{"formula": "amorphous In-Ga-Zn-O (In:Ga:Zn = 2:1:3)", "case": "In atom (with a share of the trapped electrons; neighbours O at 2.06, 2.19, 2.30 and 2.64 Å; nearest metal In at 2.73 Å; 1.56 Å from the defect) at an O vacancy with one H 2.2 Å away (charge -1; as H on metal; the missing O was bonded to 1 Ga and 2 Zn; the metals nearest to the vacant site are In at 1.6 Å, In at 1.8 Å, Ga at 2.5 Å, Zn at 2.6 Å and Zn at 3.2 Å)", "xc": "LAK ΔSCF on r2SCAN geometries", "remark": "not checked against measurements; a learned potential made the glass; the structure isn't a minimum in HSE06; metals trap two of the electrons, and in HSE06 such forms are almost never as stable as charge +1; includes a lasting rearrangement of the glass; without the cell's charged background, about 0.2 eV higher per unit of positive charge", "indium 3d core-level binding energy minus its mean value in the film without defects [eV]": -0.11}
{"formula": "amorphous In-Ga-Zn oxide (In:Ga:Zn = 2:3:1)", "case": "Ga atom (bonded to 4 O; 3.58 Å from the defect) at an O vacancy (charge 0; the missing O was bonded to 2 In and 2 Ga; nearest metals Ga at 1.7 Å, In at 1.9 Å, Ga at 2.6 Å, In at 2.7 Å and Ga at 3.6 Å)", "xc": "HSE06 on r2SCAN geometries", "remark": "such values missed their lab check; a learned potential made the glass", "NQCC C_Q for Ga-71 [MHz]": 8.8}
{"formula": "reaction Ni(dmap)2* → Ni(dmap)* + dmap* on Ni/Si-terminated NiSi(111) precovered with 1.3 dmap per nm²", "case": "1.54 nm² cell, dmap: 1-dimethylamino-2-propoxide", "xc": "r2SCAN+rVV10//rev-vdW-DF2", "remark": "the same calculation in rev-vdW-DF2 missed its lab check on clean surfaces' barriers; an earlier saddle may be higher", "activation energy from the adsorbed reactant [eV]": 0.53, "ETS − E(gas-phase reactant) [eV]": -3.97, "transition-state energy relative to that on the clean surface, both referenced to the gas phase [eV]": 0.71}
{"formula": "F diffusion into the Si-terminated (112) surface of tetragonal MoSi2", "case": "4.8 at./nm² of adsorbed F (4 per simulation cell), weakest-bound atom migrating from the shallower (≤ 2.15 Å) to the deeper (2.15–4.3 Å) subsurface region, most stable site in each, others as surface spectators", "xc": "BEEF-vdW on rescaled rev-vdW-DF2 geometries", "remark": "not checked against measurements; a host atom moved far off its site; not the effective barrier, as the route passes a lower minimum that would trap the atom", "ETS − EIS without zero-point energy [eV]": 3.13}
{"formula": "HfO2 (amorphous, surface OH: 6.7 nm⁻²)", "case": "band of the antisymmetric Si-C stretch of CH3 bonded to Si (mixed with the rock of CH3 bonded to Si; 2 modes per cell) at the reacting site after the step O-H* + SiMe3(NMe2) → O-SiMe3* + HNMe2, supercell cross-section 1.2 nm²", "xc": "r2SCAN+rVV10", "remark": "such values missed their lab check in r2SCAN+rVV10; one small patch, and a learned potential made the glass; the product may have lower forms", "intensity-weighted harmonic frequency ΣI_iω_i/ΣI_i [cm⁻¹]": 677, "harmonic vibrational frequency upon H-to-D isotopic substitution [cm⁻¹]": 553}
{"formula": "MgSiO3 in the amorphous state", "case": "reaction Si-O + HCl → Si-Cl + H-O of one molecule with one Si-O bond, in the product, attacked Si[4O] on a representative 1.62 Å bond, leaving O[1Si, 2Mg] at 97° and 129° to the bond", "xc": "r2SCAN+rVV10", "remark": "a learned potential made the glass; other bonds change too; the molecule splits at another bond first", "r(Si_attacked–O_leaving) [Å]": 2.75, "interatomic distance from the attacked Si center to the Cl of the reacting molecule [Å]": 2.48, "distance between the Cl of the molecule and the transferred H [Å]": 2.12, "distance of the transferred hydrogen atom from the leaving oxygen atom [Å]": 0.98}
{"formula": "one Si atom on free-standing graphene with a four-atom hole (one C and its three neighbours)", "xc": "transition-state theory on HSE06-D3(BJ) on r2SCAN+rVV10 geometries", "remark": "not checked against measurements; bonds of the sheet break open; only between two bound sites, not for getting free; leaving the opening costs more; rough, by a factor of ten or more; no tunnelling", "decadic logarithm of the rate coefficient in s⁻¹ for surmounting the through-sheet barrier from the landing site at 25 °C": 0.0, "decadic logarithm of the rate coefficient in s⁻¹ for surmounting the through-sheet barrier from the landing site at 400 °C": 7.0}
{"formula": "hafnium zirconate", "sg": "No. 7", "case": "N incorporated on the O sublattice, O site, CN = 2 Hf + 1 Zr, ⟨d⟩ = 2.11 Å, M = 1 μB (q = +2) and 0 μB (q = +1), metastable geometry for q = +2", "xc": "HISS", "remark": "such values missed their lab check", "Eem^vert (e⁻ capture, initial q = +2) [eV]": 2.80, "E_opt (vertical), electron photoionization to the conduction band from charge +1 [eV]": 5.78}
{"formula": "gas-phase ligand exchange ScCp2Cl + AlH3 → ScHCpCl + AlH2Cp", "xc": "collision-limit rate theory on ωB97M-V//ωB97X-D3(BJ)", "remark": "not checked against measurements; no saddle was found, and the real rate may be far lower; the pair may be trapped as a complex", "log10 of the upper-bound bimolecular rate constant in cm³/(molecule·s) at 100 °C (high-pressure limit)": -25.7, "log10 of the upper-bound bimolecular rate constant in cm³/(molecule·s) at 200 °C (high-pressure limit)": -21.8, "log10 of the upper-bound bimolecular rate constant in cm³/(molecule·s) at 300 °C (high-pressure limit)": -19.2, "log10 of the upper-bound bimolecular rate constant in cm³/(molecule·s) at 400 °C (high-pressure limit)": -17.4}
{"formula": "ligand redistribution RhF6(g) + SiCl4(g) → RhClF5(g) + SiCl3F(g)", "xc": "ωB97X-D3(BJ)", "transition-state entropy at 298 K and 1 bar (relative to the separated reactants, quartet path, step 2 of 2) [J/(mol K)]": -113.7, "zero-point contribution to the transition-state enthalpy (relative to the separated reactants, quartet path, step 2 of 2) [kJ/mol]": -1.7}
{"formula": "uncoated wurtzite-phase ZnO (10-10)", "case": "ordered monolayer of the thiol C12H10S (R-SH → RS* + H*, R = biphenyl-4-yl, H* on a surface anion), 2.39 molecules/nm², 2 per cell", "xc": "rev-vdW-DF2", "average number of bonds formed with the substrate [per molecule]": 1.5, "average S(molecule)–Zn(surface) bond distance [Å]": 2.36}
{"formula": "T-phase (P42/nmc) ZrO2 (101) film with 6 layers of metal ions and vacuum on both sides", "case": "bare slab with 1 Be replacing Zr in the second cation layer and 1 oxygen vacancy per 45 Å² in-plane cell, indices in the 3.6 × 3.6 × 5.2 Å basis", "xc": "LDA on r2SCAN+rVV10 geometries", "remark": "the same calculation in r2SCAN+rVV10 missed its lab check; the doped film is only metastable; the doped film is only metastable with the dopants in the middle", "segregation energy of Be from the film's middle, negative if favorable [eV per Be]": -1.105}
{"formula": "amorphous oxide of In and Ga in the atomic ratio 3:1", "case": "In atom (neighbours O at 2.12, 2.12, 2.14, 2.14 and 2.18 Å; nearest metal Ga at 3.27 Å; 2.84 Å from the defect) at interstitial H (charge +1; as a hydroxyl; nearest metals In at 2.4 Å, In at 2.6 Å, Ga at 2.8 Å, In at 2.8 Å and In at 3.0 Å)", "xc": "r2SCAN", "remark": "not checked against measurements; a learned potential made the glass; includes a lasting rearrangement of the glass; without the cell's charged background, about 0.2 eV higher per unit of positive charge; with the core hole its sign may differ", "initial-state indium 1s core-electron binding energy minus its mean value in the film without defects [eV]": -0.02, "defect-induced initial-state shift in the In 1s binding energy of the same atom [eV]": 0.39}
{"formula": "MgZnO2 in space group Pmc2₁ doped to 2.6×10²¹ cm⁻³ with In on the Mg sublattice (12.5% of sites)", "case": "ordered alloy phase, periodic dopants in the neutral charge state, undoped r2SCAN lattice vectors, spin-orbit effects omitted", "xc": "LAK on r2SCAN geometries", "remark": "the same calculation in HSE06 missed its lab check", "calculated energy gap change due to doping, between the band edges of host character [eV]": -0.413}
{"formula": "Ru(0001), with a quarter layer of O in hcp hollows (2×2)", "case": "C atom (bonded to 3 H and C) of intact adsorbed Pt(MeCp)Me3, coverage 0.99 per nm²", "xc": "PBEsol ΔSCF on r2SCAN+rVV10 geometries", "remark": "not checked against measurements; partly dissociated, with a bond stretched by over 18%", "core-level C 1s binding-energy shift (relative to C bonded to 3 H and C in gaseous Pt(MeCp)Me3, after adding the adsorbate-free surface's work function) [eV]": -1.13}
{"formula": "cubic Y2O3", "sg": "Ia-3", "case": "Al on Y's site next to interstitial H, charge 0, spin 1/2, on the Y site with 6 O at a mean 2.28 Å, about C1 symmetry, nucleus: O with 4 Y at 2.23 to 2.31 Å and 1 H at 2.49 Å, 2.49 Å from the atom with the most spin", "xc": "r2SCAN on HSE06 geometries", "remark": "this charge is never the stable one", "quadrupolar coupling constant χ of oxygen-17 [MHz]": -0.57, "net spin within the atom's Voronoi cell [electrons]": 0.035}